Task: estimate the GGA-PBEsol result for Pd3Ag2Cu2 in C2/m, monoclinic.
Answer: bulk modulus 165 GPa